Calculated properties

| crystal | space group | case | functional | remark | result |
|---|---|---|---|---|---|
| OsAl | Pm-3m, cubic | argon trapped by the osmium vacancy, Ar coordination: 8 Al + 6 Os | r2SCAN | rough, from a coarse k-mesh | relaxation volume 11.7 Å3 |
| hydroxylated m-ZrO2(001) with 7.5 bridging OH/nm² | - | band of the O-H stretch of hydrogen-bonded OH bonded to two Zr (the lower in wavenumber of 2 such; one mode per cell) at the reacting site after the step O-H* + SiMe3(NMe2) → O-SiMe3* + HNMe2, 1.1 nm² surface cell | rev-vdW-DF2 | not checked against measurements; the product may have lower forms | absolute IR intensity A per cell (E-field perpendicular to the surface) 3.8 km/mol |
| CaF2 | Fm-3m | Br migration by the interstitial mechanism, path: the lowest for long-range travel, charge +1 | HSE06 | not checked against measurements | lowest principal value of the migration dipole tensor, P_saddle − ⟨P_ground⟩ with the ground state averaged over its orientations (positive when it dilates the lattice) -4.8 eV; intermediate principal component of the activation elastic dipole, saddle point minus orientation-averaged ground state (positive if it expands the crystal) -0.2 eV; maximum eigenvalue of the elastic dipole difference P_saddle − ⟨P_gs⟩, with ⟨ ⟩ the average over orientations (positive = expansive) 0.8 eV |
| bare Rh(111) | - | band of the symmetric C-H stretch of CH3 bonded to Al (one mode per cell) at the reacting site before the step Cl* + AlMe2* → AlMe2Cl (earlier: AlMe2Cl monomer dissociates at its bond to Cl), 1.0 nm² cell | rev-vdW-DF2 | not checked against measurements | absolute IR intensity A per cell (E-field perpendicular to the surface) 5.6 km/mol |
| (101) surface of α-cristobalite SiO2 with 4.9 Q³ silanols/nm² | - | band of the torsion of OH bonded to Si (mixed with the bend of OH bonded to Hf; the higher in wavenumber of 2 such; one mode per cell) at the reacting site before the step O-Hf(C5H5)(OH)2* + H2O → O-Hf(OH)3* + CpH (earlier: HfCp(NMe2)3 binds at O-H and loses NMe2 as HNMe2, then H2O replaces the grafted group's NMe2 with OH, releasing HNMe2 (twice)), 1.6 nm² surface cell | PBEsol | not checked against measurements; rough, from few k-points | total in-plane IR intensity per cell (both components added) 130 km/mol |
| amorphous indium gallium zinc oxide with an atomic ratio of In:Ga:Zn = 2:1:3 | - | O atom (neighbours Ga at 1.84 Å (which has 4 O), In at 2.13 Å (5 O), In at 2.15 Å (5 O); 2.36 Å from the defect) at an O vacancy (charge 0; the missing O was bonded to 1 In, 1 Ga and 2 Zn; nearest metals Zn at 1.6 Å, Zn at 1.6 Å, In at 2.0 Å, Ga at 2.3 Å and Zn at 3.3 Å) | HSE06 on r²SCAN geometries | such values missed their lab check; a learned potential made the glass; the sign means little, as η is near 1 | C_Q(¹⁷O) 2.50 MHz; quadrupolar asymmetry parameter η_Q 0.77 |
| a-Al2O3-coated a-InGaZnO4 | - | Al atom (bonded to 4 O at 1.73 to 1.82 Å; 3.0 Å from the defect's centre; 5.4 Å into the amorphous Al2O3 from the interface) at In on Al's site (charge 0; 5.1 Å into the amorphous Al2O3 from the interface) in a stack | r²SCAN ΔSCF on HSE06 geometries | atoms' shifts narrowly missed their lab check; one small model of the interface; the frozen core made Al's shifts 12% off in test molecules | Al 2p core-level shift (CLS) referenced to the same atom in the defect-free cell 0.39 eV |
| the reaction cyclo[C(CHO)CHCHCHCH]* + O* → cyclo[C(CO)CHCHCHCH]* + OH* on Pt(111) | - | - | r²SCAN+rVV10//rev-vdW-DF2 | the same calculation in rev-vdW-DF2 missed its lab check | E_TS − E_IS, with the reactants adsorbed separately as the initial state 1.43 eV |
| Ge(111), with one H on each top Ge atom | - | reaction Ge-H* + InMe3 → Ge-InMe2* + CH4 (ligand exchange on a hydrogen-ended surface), 1.25 nm² supercell | rev-vdW-DF2//r²SCAN+rVV10 | not checked against measurements | barrier height referenced to the adsorbed state 0.85 eV; apparent activation energy (TS relative to the separated reactants) 0.45 eV; reverse activation energy from the adsorbed products 2.02 eV; effective energy barrier including the desorption step (largest climb from any state to any later state) 0.85 eV |
| cubic BN | - | substitutional Be impurity at the B site next to a substitutional Be impurity at the B site, charge -1, spin 1/2, about C2v symmetry, nucleus: B with 4 N at 1.55 to 1.58 Å, 3.96 Å from the atom with the most spin, mean of 2 alike | PBEsol on HSE06 geometries | - | isotropic component of the boron-11 hyperfine interaction -0.91 MHz; b(¹¹B) (A∥ = a + 2b) 1.30 MHz; boron-11 quadrupole coupling constant (QCC) -0.31 MHz; spin density integrated over the atom's Voronoi cell 0.006 electrons |
| a-InGaO (In:Ga = 1:2) | - | O atom (of a hydroxyl; neighbours Ga at 1.96 Å (which has 5 O), In at 2.17 Å (4 O); H at 0.978 Å; 0.98 Å from the defect) at interstitial H (charge -1; as a hydroxyl; nearest metals Ga at 2.4 Å, In at 2.8 Å, Ga at 2.9 Å, Ga at 3.1 Å and Ga at 3.4 Å) | r2SCAN | such values missed their lab check; a learned potential made the glass; metals trap two of the electrons, and in HSE06 such forms are almost never as stable as charge +1; the sign means little, as η is near 1 | C_Q(¹⁷O) 6.08 MHz; quadrupolar asymmetry parameter η_Q 0.95 |
| IrSi | Pnma | Mn migration by the interstitial mechanism, axes b < a < c | optB86b-vdW on r²SCAN geometries | - | Mn magnetic moment in the lowest-energy configuration 1.55 Bohr magnetons |
| the reaction Ni(Me-amd)2* + H* → Ni(Me-amd)* + HMe-amd* on Al-terminated NiAl(100) | - | HMe-amd: N,N'-dimethylacetamidine, Me-amd: N,N'-dimethylacetamidinate | harmonic transition-state theory on r²SCAN+rVV10//rev-vdW-DF2 | the same calculation in rev-vdW-DF2 missed its lab check on barriers; a lower path, on which other bonds change too, may exist; the barrier may be far too high, as the path may not begin at the reactant's lowest pose | log₁₀(k_1/s⁻¹), forward step, per site with θ = 1 for each adsorbed reactant, T = 200 °C -4.0; log₁₀(k_1/s⁻¹), forward step, per site with θ = 1 for each adsorbed reactant, T = 300 °C -1.1; log₁₀(k_1/s⁻¹), forward step, per site with θ = 1 for each adsorbed reactant, T = 400 °C 1.0; log10 k_b (s⁻¹ per site, unit coverages) at 300 °C -3.8 |
| the aqueous reaction CH3C(O)OOH + SiF3(SiH2SiH3) → CH3COOH + SiF3(OSiH2SiH3) | - | undissociated molecules at 1 mol/L in pure water, no explicit solvent | ωB97M-V/C-PCM//B3LYP-D4 | checked against only a few measurements | reaction Gibbs energy Δ_rG at 25 °C -528.8 kJ/mol |
| pristine W(110) | - | N atom (bonded to H, C and N, and to W of the surface) of intact adsorbed benzotriazole, coverage 0.88 × 10¹⁴ cm⁻² | r²SCAN ΔSCF on r²SCAN+rVV10 geometries | its lab check passed, but had no case like this | N 1s binding energy (referenced to the Fermi level, calibrated to one measured line) 400.54 eV |
| reaction Si2H6* → SiH3SiH2* + H* on Si-terminated tetragonal MoSi2(112) precovered with 9.7 CO per nm² | - | supercell area of 1.24 nm² | harmonic transition-state theory on rev-vdW-DF2 | this method missed its lab check on clean surfaces' barriers; the layer has a lower arrangement that the search missed; the surface itself rearranges; the layer rearranges into a higher form than its reference, and a lower one may exist; may include a further rebuilding of the surface; a lower path may have been missed; any barrier to entering the layer is left out | decadic logarithm of the reactive sticking coefficient at 300 °C in the absence of blocking by the layer -21.5 |
| reaction Ir(MeCp)(cod)* → Ir(cyclo[C(CH2)CHCHCHCH])(cod)* + H* on Ir(111) precovered with 5.0 O per nm² | - | 1.61 nm² cell, cod: 1,5-cyclooctadiene | r²SCAN+rVV10//rev-vdW-DF2 | the same calculation in rev-vdW-DF2 missed its lab check on clean surfaces' barriers | activation barrier relative to the adsorbed reactant 0.56 eV; transition-state destabilisation relative to the clean surface, both energies referenced to the gas (positive = less stable) -0.21 eV |
| ZrB2 | P6/mmm, hexagonal | substitutional Bi impurity at the B site | RPBE on r²SCAN geometries | not checked against measurements; may not be converged with the cell's size | defect formation energy of dissolved Bi, chemical potentials fixed by bulk Bi and bulk B 9.92 eV |
| amorphous indium gallium zinc oxide with an atomic ratio of In:Ga:Zn = 1:3:6 | - | Zn atom (bonded to 4 O; 2.59 Å from the defect) at interstitial H (charge +1; as a hydroxyl; nearest metals Ga at 2.4 Å, Ga at 2.5 Å, Zn at 2.6 Å, Zn at 2.7 Å and Ga at 2.9 Å) | LAK on r²SCAN geometries | such values missed their lab check; a learned potential made the glass | ⁶⁷Zn quadrupolar coupling constant C_Q -15.5 MHz |
| formation of [Ir(C2H7NO)(H2O)4]³⁺ from [Ir(H2O)6]³⁺ and C2H7NO in aqueous solution with release of 2 H2O | - | ligand, in any protonation state: ethanolamine | ωB97M-V/SMD//B3LYP-D4 with no outer waters | this method missed its lab check; the method's mean absolute error on like measurements is 9.3 log units | log₁₀ K_bind (25 °C) 18.4; standard Gibbs free energy change for the reaction at 25 °C -105.0 kJ/mol |
| Si(CH3)4 + CF3 → Si(CH2)(CH3)3 + CHF3 (abstraction, gas phase) | - | - | ωB97X-D3(BJ) | - | length of the first reactant's carbon–hydrogen bond undergoing reaction 1.10 Å; Mayer bond order in reactant 1 of the C–H bond involved in the reaction 0.93; Hirshfeld charge of the reaction-site C atom in the first reactant -0.24 e |
| 3C-SiC | F-43m | B on C's site next to B on Si's site, 3C polytype, charge -1, spin 1/2, about C3v symmetry, nucleus: C with 4 Si at 1.88 to 1.92 Å, 3.15 Å from the atom with the most spin, mean of 3 alike | HSE06 | - | principal ¹³C hyperfine coupling constant of smallest magnitude 8.71 MHz; intermediate-magnitude principal value of the ¹³C hyperfine tensor 8.80 MHz; largest-magnitude principal component of the carbon-13 HFC tensor 17.9 MHz; core-polarization contribution to the ¹³C isotropic hyperfine coupling constant -3.12 MHz |
| amorphous HfO2 on amorphous InGaZnO4 | - | O atom (bonded to 2 Ga at 1.88 to 2.06 Å, 1 In at 2.22 Å and 1 Zn at 2.29 Å; 4.7 Å from the defect's centre; 1.6 Å into the amorphous InGaZnO4 from the interface) at a Ga vacancy with added 2 H (charge -1; 4.0 Å into the amorphous InGaZnO4 from the interface) in a stack | r²SCAN ΔSCF on HSE06 geometries | atoms' shifts narrowly missed their lab check; one small model of the interface; includes a wider rearrangement of the stack; the passivant doesn't stay bonded at the defect | O 1s core-level shift (CLS) referenced to the same atom in the defect-free cell 0.58 eV |
| MgF2(110) | - | reaction Mg* + 2 F* + 2 Hdmae(g) → Mg vacancy + Mg(dmae)2(g) + 2 HF(g) (dmae = 2-dimethylaminoethoxide) at a top Mg atom (originally bonded to 5 F), 1.58 nm² cell | rev-vdW-DF2//r²SCAN+rVV10 | r2SCAN+rVV10 missed its lab check on which materials etch | overall reaction energy per atom removed 5.40 eV |
| α-Al2O3 | R-3c, rhombohedral | substitutional Na impurity at the Al site, μ_tot(q = +1) = 3 μB, μ_tot(q = 0) = 2 μB | r2SCAN | the spin is unsure; such energies were too low in their lab check | vertical optical emission energy, conduction band to defect, charge +1 before capture 6.34 eV; vertical optical transition energy for hole ionization at q = +1 0.82 eV |
| splitting of Si(CH3)(OH)2–CH3 (a cluster mimicking low-k organosilica) at the Si–C bond by OH⁻ under aqueous conditions | - | microsolvated by 3 extra waters, 1 mol/L etchant, associative route | DLPNO-CCSD(T)/CBS//B3LYP-D4 plus ωB97M-V/SMD solvation | this method missed its lab check | Gibbs free energy of the reactant complex relative to the separated reactants at 25 °C -2.6 kJ/mol; ΔG_TS1 relative to the sum of the isolated reactants (Si–O bond making, T = 25 °C) 67.9 kJ/mol; ΔG of the adduct intermediate with respect to the separate reactants at 25 °C 55.5 kJ/mol; Gibbs free energy of TS2 (Si–C bond cleavage with H transfer) relative to the separated reactants at 25 °C 134.2 kJ/mol; G(product complex) − G(separated reactants) at 25 °C -97.8 kJ/mol |
| a-Ga2O3 | - | Ga atom (neighbours O at 1.85, 1.87, 1.89, 1.97 and 2.12 Å; nearest metal Ga at 3.00 Å; 4.21 Å from the defect) at an O vacancy with one H 2.1 Å away (charge 0; as H on metal; the missing O was bonded to 2 Ga; the metals nearest to the vacant site are Ga at 1.2 Å, Ga at 2.2 Å, Ga at 3.2 Å, Ga at 3.5 Å and Ga at 3.5 Å) | r2SCAN | a learned potential made the glass; this form is never the stable one in HSE06 | s-projected atomic spin population (PAW sphere) 0.001 electrons; on-site p spin magnetisation within the PAW radius 0.001 electrons; spin-up minus spin-down d occupation in the atom's PAW sphere 0.001 electrons |
| HfZrO4 | Pc | N on O's site next to Sr on Hf's site, polar orthorhombic phase, Hf and Zr in alternate (001) planes, charge -1, at a 4-fold site of O, C1 symmetry, local vibrational mode: the only one, mainly a stretch of O-N | r2SCAN | its lab check passed, but had no case like this; may lie within the host's longitudinal optical band | harmonic ¹⁴N → ¹⁵N isotope shift for the defect N atom -11.1 1/cm |
| a bilayer of SnSSe (S-Sn-Se from the bottom) on GaSe in AbbA CbA stacking | - | sites lettered from the bottom, anions in capitals, strained to a common lattice | rev-vdW-DF2 | not checked against measurements | potential step ΔV (upper minus lower vacuum) 148.7 mV; interlayer shear mode (SM) frequency for rigid layers 17.7 1/cm; interlayer breathing mode frequency in the rigid-layer approximation 26.4 1/cm |
| bimolecular gas-phase abstraction step Cl + SiH(CH3)3 → Si(CH3)3 + HCl | - | - | CCSD(T)//ωB97X-D3(BJ) | - | enthalpy change of the reaction at 298 K -32.1 kJ/mol |
| RuAl | Pm-3m, cubic | Y diffusing by the vacancy mechanism, substitutional on the Al site, paired with V_Al | RPBE on r²SCAN geometries | the same calculation in r2SCAN missed its lab check; a structure wasn't relaxed in its final electronic state; an upper bound; the vacancy wasn't relaxed in its final electronic state | Q at fixed vacancy concentration 2.68 eV |
| a-InZnO (In:Zn = 1:3) | - | O atom (bonded to 1 In and 3 Zn; 3.88 Å from the defect) at interstitial H (charge -1; as a hydroxyl; nearest metals Zn at 2.4 Å, Zn at 2.4 Å, Zn at 2.7 Å, Zn at 2.8 Å and Zn at 2.9 Å) | LAK on r²SCAN geometries | such values missed their lab check; a learned potential made the glass; it may ionize in a larger cell; metals trap two of the electrons, and in HSE06 such forms are almost never as stable as charge +1; includes a lasting rearrangement of the glass | C_Q(¹⁷O) 1.38 MHz |